DFT results

Calculations on the initial uptake of bis(tert-butylimido)bis(dimethylamido)molybdenum after the inhibitor acetylacetone (enol) (100 Pa; a layer with a one-molecule gap in each cell wherever it stays) on bare Mo(110) vs. a-SiO$_2$ (4.1 OH/nm²) (precursor supplied at 10 Pa) with transition-state theory on r2SCAN+rVV10 (no better than guessing on published processes) (remark: this method missed its lab check on sticking probabilities; first steps on ideal surfaces, not a film's selectivity; one patch of a glass that a learned potential made; the limits are for a further step that takes 1 s or no time; the slab has a lower form; this approach missed its lab check on selectivity; uptake on Mo(110) may be too low; uptake on SiO2 may be too high) yield a lower bound on log10 of the ratio of uptake rates, Mo(110) to SiO$_2$, at 350 °C of -18.5 and an upper bound on log10 of the uptake-rate ratio, Mo(110) to SiO$_2$, at 350 °C of -17.1.
Calculations on tetrakis(dimethylamido)hafnium adsorbed on a full inhibitor layer of acetic acid (bound by AcOH + OH* → C2H3O2* + H2O; 5.7 per nm²) on wurtzite CoO(0001) with 5.7 bridging OH per nm² (a model of cobalt's native oxide) (1.40 nm² cell, gas at 10 Pa) with transition-state theory on optB88-vdW//r2SCAN+rVV10 (remark: not checked against measurements; this method nearly closes the oxide's gap; with estimated vibrations) yield a log10 θ$_{eq}$ of the intact molecule at 250 °C, neglecting reactions of -8.9.
Calculations on a substitutional Cd impurity at the Si site in 4H-SiC [P6$_3$mc] (4H polytype, Si(h) site, q = -2, no phonon-carrier scattering, defect concentration 1×10²⁰ cm⁻³, directionally averaged) with HSE06 (partly with r2SCAN force constants) + T-matrix and Boltzmann transport (remark: the same calculation in r2SCAN missed its lab check on dopants that give free carriers; from a small supercell, whose images affect the defect strongly) yield a κ$_L$ (300 K, defect mass perturbation only) of 182 W/mK.
Calculations on Ruddlesden-Popper Sr2TiO4 with 4 Ba for Sr in 4 formula units (lowest arrangement found, stress-free, space group P4/nmm, the ideal Ruddlesden-Popper cell's axes a ≤ b, single domain at 0 K and fixed strain) with DFT (PBEsol) (remark: the same calculation in r2SCAN+rVV10 missed its lab check) yield an effective k value along b over ±1 MV/cm of 123, a P(1 MV/cm) − P(0) along b of 10.82 μC/cm² and a charged energy density for a b-axis field of 1 MV/cm of 4.36 J/cm³.